Computed values

We ran PBEsol on HSE06 geometries on Mg at the Zr position neighboring Nb at the Zr position in monoclinic ZrO2 (space group P2_1/c) (charge -2, spin 1/2, about C1 symmetry, nucleus: Nb with 7 O at 1.99 to 2.28 Å, part of the defect and with the most spin) (remark: transition-metal guests' couplings missed their lab check; the orbital term is left out, and may be large) and found that its axial part (A∥ − A_iso)/2 of the niobium-93 hyperfine tensor is 84.5 MHz. When Nb on Mg's site in MgO (space group Fm-3m) (charge +2, spin 1/2, about D4h symmetry, nucleus: Nb with 6 O at 2.00 to 2.09 Å, part of the defect and with the most spin) is calculated with PBEsol on HSE06 geometries (remark: transition-metal guests' couplings missed their lab check; the orbital term is left out, and may be large), the axial part (A∥ − A_iso)/2 of the niobium-93 hyperfine tensor is -104 MHz. We ran DFT-HSE06 on Nb at the Ga position in GaN (charge 0, spin 1, about C3v symmetry, nucleus: Nb with 4 N at 2.06 to 2.16 Å, part of the defect and with the most spin) (remark: transition-metal guests' couplings missed their lab check; the orbital term is left out, and may be large) and found that its axial part (A∥ − A_iso)/2 of the niobium-93 hyperfine tensor is 22.3 MHz. When Nb on C's site in C (space group Fd-3m) (charge -1, spin 1, about Td symmetry, nucleus: Nb with 12 C at 1.90 to 2.59 Å, part of the defect and with the most spin) is calculated with DFT-HSE06 (remark: transition-metal guests' couplings missed their lab check; the orbital term is left out, and may be large), the axial part (A∥ − A_iso)/2 of the niobium-93 hyperfine tensor is 0.00 MHz.